Computed values

| Formula | Space group | Case | Functional | Remark | Result |
|---|---|---|---|---|---|
| RuAl2 | P-3m1 | (10-10) surface, 14.8 Å film | PBEsol | - | work function 4.34 eV |
| Y6FeCu3 | P-6 | - | PBE+rVV10L | doubtful: it includes the strain energy of another functional's geometry | energy of mixing from Y3Cu2 and Y3Fe2 in the P63/m structure 7.427 meV/atom |
| ScAlN2 | R-3m | (11-20) surface, 7.6 Å film | PBEsol | - | electron affinity 3.07 eV |
| InGaSeTe | Cm | - | optB88-vdW | doubtful: the gap is so narrow that the bands may be inverted | hole mass (harmonic mean over directions) 0.117 m_e |
| rock-salt AgCl | Fm-3m | (001) surface, 16.8 Å film | LDA | doubtful: it includes the strain energy of another functional's geometry | surface energy 0.35 J/m2 |
| NaLiTa2O6 | R3 | - | GW (G₀W₀@PBE) | - | computed band gap 4.81 eV |
| rhombohedral Ti2TaNbRu4 | R-3m, no. 166 | substitutional W impurity at the Nb site, 1/4 substitution | r2SCAN | - | lattice constant a 4.400 Å; lattice constant c 21.61 Å; mean distance from the doped site to its 8 nearest neighbours 2.715 Å; change in volume per atom -0.346 % |
| orthorhombic ordered NiGe0.5Si0.5 (010) surface | Pmc21, no. 26 | t_film = 5.7 Å | PBEsol | - | density of states within about 0.2 eV of the Fermi level 0.645 states/eV per atom |